PET-MAD-S 1.6 (machine-learned potential) run on Pt-Ni-Cu-Al compound Pt2NiCuAl5 (space group P3m1, no. 156), [0001] axis strained uniaxially by -1.5% finished: E_strain = 1.187 meV/atom, uniaxial tensile stress (negative in compression) = -1.525 GPa
DFT-PBE run on W2MoO9 (tungsten molybdenum oxide) (space group Cmmm, no. 65), biaxial ε∥ = +0.75%, (001) plane finished: E_strain = 2.066 meV/atom, average in-plane stress (tensile positive) = 3.200 GPa
PBE+D3(BJ) run on BiSbSeTe2 (space group Pm, no. 6), [010], [100] shear strain component = +4.5% finished: E_strain = 5.465 meV/atom, stress in shear = 1.256 GPa
DFT-PBEsol run on Cs6OBr4 (space group R-3c), -2.25% biaxial strain in the (10-10) plane, other dimensions held finished: E_strain = 4.417 meV/atom, average in-plane stress (tensile positive) = -0.756 GPa
DFT-PBE run on spinel MgGa2O4 (space group Fd-3m), -1% biaxial strain in the (001) plane finished: E_strain = 1.454 meV/atom, average in-plane stress (tensile positive) = -2.007 GPa
DFT (LDA) run on KLiTe (potassium lithium telluride) (space group P4/nmm, no. 129), biaxial ε∥ = +3%, (001) plane finished: E_strain = 5.443 meV/atom, average in-plane stress (tensile positive) = 1.144 GPa
DFT-PBE run on BiSbSe3, freestanding sheet, +1% in-plane biaxial strain finished: E_strain = 1.352 meV/atom, mean normal membrane stress (tension positive) = 0.822 N/m
DFT-PBEsol run on Ga3Al2AsSb4 (space group Imm2), +4.5% shear strain between [100] and [001] finished: E_strain = 6.886 meV/atom, stress in shear = 1.769 GPa
SevenNet-0 (machine-learned potential) run on Ti-Mo-Cu compound Ti2Mo9Cu (space group C2/m, no. 12), [100], [001] shear strain component = +1.12% finished: E_strain = 0.220 meV/atom, stress in shear = 0.410 GPa
rigid-ion Morse (force field) run on GeO6Si2 (space group C2, no. 5), [001] axis strained uniaxially by +1.2% finished: E_strain = 0.470 meV/atom, uniaxial tensile stress (negative in compression) = 0.904 GPa
SevenNet-0 (machine-learned potential) run on YRe2SiC (space group Cmcm), +2% biaxial strain in the (001) plane finished: E_strain = 7.553 meV/atom, average in-plane stress (tensile positive) = 3.761 GPa
SevenNet-0 (machine-learned potential) run on L10 RhTi, biaxial ε∥ = +1.2%, (001) plane finished: E_strain = 0.452 meV/atom, average in-plane stress (tensile positive) = 0.387 GPa
vdW-DF-C09 run on wurtzite BeTe (space group P63mc), -2.25% biaxial strain in the (0001) plane finished: E_strain = 10.41 meV/atom, average in-plane stress (tensile positive) = -2.443 GPa
DFT-r2SCAN run on Ba3SrZr2O8 (barium strontium zirconium oxide) (space group Amm2, no. 38), [001] axis strained uniaxially by +1.5% finished: E_strain = 1.766 meV/atom, uniaxial tensile stress (negative in compression) = 2.421 GPa
PET-MAD-S 1.6 (machine-learned potential) run on GeMgO3 (space group C2/m, no. 12), +1.5% [100] uniaxial strain, lateral dimensions fixed finished: E_strain = 1.321 meV/atom, uniaxial tensile stress (negative in compression) = 2.514 GPa
optB88-vdW run on AlBiSb2Te6 (space group R3m, no. 160), +2.4% biaxial strain in (0001), no Poisson relaxation finished: E_strain = 10.57 meV/atom, average in-plane stress (tensile positive) = 2.010 GPa
DFT-PBEsol run on t-HfO2, biaxial ε∥ = +1.5%, (001) plane finished: E_strain = 8.674 meV/atom, average in-plane stress (tensile positive) = 8.823 GPa
MACE-MPA-0+D3(BJ) (machine-learned potential) run on Hf2ZrSnS8 (hafnium zirconium tin sulfide) (space group P2/m, no. 10), biaxial ε∥ = +2.4%, (001) plane finished: E_strain = 12.72 meV/atom, average in-plane stress (tensile positive) = 3.655 GPa
PET-OMat-S (machine-learned potential) run on HfZrTi2N2 (hafnium zirconium titanium nitride) (space group P2_1, no. 4), biaxial ε∥ = -2.4%, (010) plane finished: E_strain = 11.67 meV/atom, average in-plane stress (tensile positive) = -3.669 GPa
PET-MAD-S 1.6 (machine-learned potential) run on wurtzite TeZn, biaxial ε∥ = +3%, (0001) plane finished: E_strain = 15.29 meV/atom, average in-plane stress (tensile positive) = 2.738 GPa
DFT-PBEsol run on Mg14SnSb (magnesium tin antimonide) (space group Amm2, no. 38), biaxial ε∥ = +2.4%, (001) plane (remark: doubtful) finished: E_strain = 5.822 meV/atom
DFT-r2SCAN run on As3Ga2In4P3 (space group Cm, no. 8), [001], [010] shear strain component = +3.6% finished: E_strain = 2.494 meV/atom, stress in shear = 0.884 GPa
PET-MAD-S 1.6 (machine-learned potential) run on ZrO2 (space group P42/nmc), -3% biaxial strain in the (001) plane finished: E_strain = 37.15 meV/atom, average in-plane stress (tensile positive) = -18.31 GPa
EAM (force field) run on Al (space group Fm-3m, no. 225), [111] axis strained uniaxially by +2% finished: E_strain = 1.810 meV/atom, uniaxial tensile stress (negative in compression) = 1.836 GPa
PET-OMat-S (machine-learned potential) run on Fe-Co-Pd compound Fe9CoPd2 (space group P4/mmm, no. 123), biaxial ε∥ = -0.75%, (001) plane finished: E_strain = 0.385 meV/atom, average in-plane stress (tensile positive) = -0.627 GPa
MACE-MPA-0 (machine-learned potential) run on Cu4Ag2GaSn (space group Amm2), +1% biaxial strain in the (010) plane finished: E_strain = 0.397 meV/atom, average in-plane stress (tensile positive) = 0.424 GPa
DFT-PBE run on cubic double perovskite Ba2BiO6Ta, biaxial ε∥ = +1.6%, (001) plane finished: E_strain = 6.442 meV/atom, average in-plane stress (tensile positive) = 4.090 GPa
PET-MAD-S 1.6 (machine-learned potential) run on Sc2GaN3 (scandium gallium nitride) (space group P-3m1, no. 164), [11-20] axis strained uniaxially by -2.4% finished: E_strain = 7.125 meV/atom, uniaxial tensile stress (negative in compression) = -9.092 GPa
PBE+D3(BJ) run on MgZnCl4 (space group C2/m), +3.6% biaxial strain in the (100) plane finished: E_strain = 14.12 meV/atom, average in-plane stress (tensile positive) = 2.904 GPa
DFT (LDA) run on MoSSe (space group P-6m2, no. 187), biaxial ε∥ = -2%, (0001) plane finished: E_strain = 12.80 meV/atom, average in-plane stress (tensile positive) = -5.726 GPa
PET-OMat-S (machine-learned potential) run on AlAs3GaIn2P (space group Cm, no. 8), biaxial ε∥ = -1.2%, (001) plane finished: E_strain = 2.393 meV/atom, average in-plane stress (tensile positive) = -1.266 GPa
DFT-PBEsol run on In4AlP2Sb3 (space group Imm2), +0.5% biaxial strain in the (001) plane finished: E_strain = 0.320 meV/atom, average in-plane stress (tensile positive) = 0.352 GPa